{"compound": "hydroxylated m-ZrO2(-111) slab carrying 4.5 bridging OH groups per square nanometre", "system": "reaction O-H* + AlCl3 → O-AlCl2* + HCl (first ligand exchange), 1.33 nm² cell", "method": "HSE06-D3(BJ)//r²SCAN+rVV10", "remark": "not checked against measurements; includes a rearrangement of the surface", "adsorption energy before reaction (negative if bound) [eV]": -4.04}
{"compound": "wurtzite AlN co-doped with Zn (8.33% of cation sites) and Zr (8.33% of cation sites)", "system": "(0001) film at -3% biaxial strain, one quasi-random Al40Zn4Zr4N48 cell, uniform polarization reversal through the layered hexagonal structure", "method": "r²SCAN+rVV10", "volume per cation site (at the transition state) [Å³]": 19.59, "c/a ratio (at the transition state)": 1.564, "calculated band gap (at the transition state) [eV]": 2.40}
{"compound": "wet-etch step in which aqueous HF2⁻ breaks the Zr-O bond of the ZrO2 cluster model Zr(OH)3-OZr(OH)3", "system": "1 further explicit water, etchant at 1 mol/L, a path on which the metal first binds the new group", "method": "ωB97M-V/C-PCM//B3LYP-D4", "remark": "this method missed its lab check; the change with temperature is unreliable; the metal has fewer neighbors than in many solids, so may react far more easily than its film; the metal may hold too few waters; with so few waters the barrier may be far off; ωB97M-V's barriers on metals are below measured ones; forms with a further bridge, which can be much lower, were left out", "log10 of the Eyring rate per bond in s⁻¹ (80 °C, 1 mol/L of etchant)": 2.4}
{"compound": "a-Al2O3-coated a-SiO2", "system": "O atom (bonded to 2 Si at 1.69 to 1.73 Å and 1 Al at 1.92 Å; 5.0 Å from the defect's centre; 2.6 Å into the amorphous SiO2 from the interface) at an O vacancy (charge +2; 0.5 Å into the amorphous Al2O3 from the interface) in a stack", "method": "HSE06", "remark": "one small model of the interface; includes a wider rearrangement of the stack", "intrinsic-atomic-orbital (IAO) charge of O (ground state) [e]": -0.86}
{"compound": "cyclo[CH2CH2CH2CH2CH2CH2]* → cyclo[CH2CH2CH2CH2CH2CH]* + H* on Al/Ru-terminated RuAl(110)", "method": "RPBE//rev-vdW-DF2", "remark": "not checked against measurements", "reaction energy (each species adsorbed separately) [eV]": 0.54}
{"compound": "acetylacetone (enol) adsorbed on GaN(0001), with three F for every four top Ga atoms", "system": "coverage 0.95 per nm², intact", "method": "HSE06-D3//r²SCAN+rVV10", "remark": "not checked against measurements; the slab has an unscreened polarization field; a bond of the surface opens", "adsorption energy (negative if bound) [eV]": -2.93}
{"compound": "alpha-quartz SiO2", "space_group": "P3221, #154", "system": "substitutional technetium on the silicon site, net spin 3 μB at charge -2 and 4 μB at charge -3, in a metastable form at charge -2", "method": "HISS", "remark": "an unsure charge correction", "mass-weighted displacement ΔQ between the charge states (-2/-3) [amu^½ Å]": 4.05, "largest displacement of an atom between the charge states (-2/-3) [Å]": 0.40}
{"compound": "a-InGaZnO4 model prepared by cooling at 3 K/ps", "system": "O atom (bonded to 1 In, 1 Ga and 2 Zn; 2.73 Å from the defect) at an O vacancy (charge +2; the missing O was bonded to 2 In and 1 Ga; nearest metals In at 2.0 Å, Ga at 2.1 Å, Ga at 2.5 Å, In at 2.7 Å and Ga at 3.3 Å)", "method": "r2SCAN", "remark": "not checked against measurements; a learned potential made the glass; without the cell's charged background, about 0.2 eV higher per unit of positive charge; with the core hole its sign may differ", "initial-state O 1s binding-energy shift (relative to its element's mean in the defect-free film) [eV]": 0.08, "initial-state O 1s binding-energy shift (relative to the same atom without the defect) [eV]": 0.19}
{"compound": "the aqueous equilibrium [Rh(NH3)3(H2O)3]³⁺ + NH3 ⇌ [Rh(NH3)4(H2O)2]³⁺ + H2O", "method": "LC-ωPBE-D3(BJ)/SMD//B3LYP-D4 with no outer waters", "remark": "the same calculation in ωB97M-V/SMD missed its lab check; the method's mean absolute error on like measurements is 10.4 log units", "log10 of the binding constant at 25 °C": 12.1}
{"compound": "rutile TiO2", "space_group": "P42/mnm", "system": "Mo on Ti's site, charge +1, spin 1/2, about Cs symmetry, nucleus: O with 2 Ti at 1.95 to 2.01 Å and 1 Mo at 1.98 Å, 1.98 Å from the atom with the most spin, mean of 2 alike", "method": "PBEsol on HSE06 geometries", "remark": "its structure isn't quite that of the measured centre", "isotropic ¹⁷O hyperfine coupling a [MHz]": 2.68, "axial ¹⁷O hyperfine coupling b (A∥ = a + 2b) [MHz]": -5.91, "quadrupole coupling eQVzz/h of ¹⁷O [MHz]": -1.44, "net spin on the atom (in its Voronoi cell) [electrons]": 0.040}
{"compound": "an O vacancy near the interface of SiO2 on Si0.75Ge0.25(001) strained to Si", "system": "2.0 Å into the amorphous SiO2 from interface 1, total charge +1, reaction: among the atoms of Si-H-Si, a step that breaks Si-H and forms Si-Si and O-H", "method": "r²SCAN + harmonic transition-state theory", "remark": "one path at one site in one model; a more direct path may be much lower; only H's modes are counted; no tunnelling; not checked against measurements", "kinetic isotope effect on the forward rate, hydrogen over deuterium (at 125 °C)": 1.9, "kinetic isotope effect on the forward rate, hydrogen over deuterium (at 400 °C)": 1.6}
{"compound": "HfO2", "space_group": "Pca21, #29", "system": "substitutional fluorine on the oxygen site adjacent to substitutional fluorine on the oxygen site, charge +1, spin 1/2, on the O site with 3 Hf at a mean 2.10 Å and the O site with 3 Hf at a mean 2.10 Å, about C1 symmetry, nucleus: Hf with 7 O at 2.04 to 2.27 Å, 5.8 Å from the atom with the most spin", "method": "HSE06", "remark": "hardly checked against measurements for such a metal; this charge is never the stable one; the electron may be partly the host's own; the orbital term is left out, and may be large; the isotropic part lacks core polarization", "isotropic ¹⁷⁷Hf hyperfine coupling a [MHz]": 14.1, "axial ¹⁷⁷Hf hyperfine coupling b (A∥ = a + 2b) [MHz]": 0.40}